Calculated properties

Compound	System	Functional	Remark	BDE at 0 K [eV]
reaction Mn(CF3)(CO)5(g) → Mn(CO)5(g) + CF3(g)	-	ωB97M-V//ωB97X-D3(BJ)	not checked against measurements; far from the other functionals	2.68
gas-phase reaction AlBr$_{3}$(C5H5N) → AlBr$_{2}$(C5H5N) + Br	py: pyridine	CCSD(T)//ωB97X-D3(BJ)	not checked against measurements	4.58
gas-phase dissociation RuH(iPr-amd)(CO)2 → Ru(iPr-amd)(CO)2 + H	iPr-amd: N,N'-diisopropylacetamidinato	r²SCAN-D4//ωB97X-D3(BJ)	not checked against measurements	2.83
gas-phase dissociation Mo(vtms)(CO)4 → Mo(vtms)(CO)3 + CO	vtms: vinyltrimethylsilane	PBE0-D3(BJ)//ωB97X-D3(BJ)	not checked against measurements; a structure keeps a stray imaginary mode	1.36
gas-phase dissociation Hf(GeH3)(NMe2)3 → Hf(GeH3)(NMe2)2 + NMe2	-	ωB97M-V//ωB97X-D3(BJ)	not checked against measurements	4.42
gas-phase dissociation La(NMe2)2(OH) → La(NMe2)2 + OH	-	CCSD(T)//ωB97X-D3(BJ)	not checked against measurements	5.15
gas-phase PdF(CF3COCHCOCF3) → PdF + CF3COCHCOCF3	hfac: hexafluoroacetylacetonato	ωB97M-V//ωB97X-D3(BJ)	not checked against measurements	2.64
unimolecular decomposition of OsF$_{5}$(g) to OsF$_{4}$(g) and F(g)	-	CCSD(T)//ωB97X-D3(BJ)	not checked against measurements; a ground state's spin is unsure	3.00
gas-phase dissociation Si(CH2tBu)Cl3 → SiCl3 + CH2tBu	-	CCSD(T)//ωB97X-D3(BJ)	not checked against measurements	3.91
the gas-phase dissociation VCl3(NHMe) → VCl3 + NHMe	-	CCSD(T)//ωB97X-D3(BJ)	not checked against measurements; some of this molecule's thresholds have a large triples correction	3.17
Co(CO)$_{2}$(NO)·THF(g) → Co(CO)$_{2}$(NO)(g) + THF(g)	thf: tetrahydrofuran	r²SCAN-D4//ωB97X-D3(BJ)	not checked against measurements	0.86
the gas-phase dissociation Zr(OMe)4(OMe2) → Zr(OMe)3(OMe2) + OCH3	-	ωB97M-V//ωB97X-D3(BJ)	not checked against measurements	4.83
gas-phase dissociation Mg(NEt2)(OH) → Mg(NEt2) + OH	-	CCSD(T)//ωB97X-D3(BJ)	not checked against measurements	4.81
gas-phase reaction Pt(CO)$_{2}$(C5H5N) → Pt(CO)$_{2}$ + C5H5N	py: pyridine	PBE0-D3(BJ)//ωB97X-D3(BJ)	not checked against measurements	0.65
gas-phase dissociation Hf(CF3)(NMe2)3 → Hf(CF3)(NMe2)2 + NMe2	-	PBE0-D3(BJ)//ωB97X-D3(BJ)	not checked against measurements	4.21
gas-phase dissociation ScCp2H → ScCp2 + H	-	PBE0-D3(BJ)//ωB97X-D3(BJ)	not checked against measurements	2.72